Simulation summary

Within DFT-HSE06, interstitial Al in alpha-GeTe [R3m] (remark: the guest may have taken a host atom's site; this charge state isn't settled) is found to have a distance from the Al atom to its nearest neighbour, Ge (charge -1) of 2.49 Å.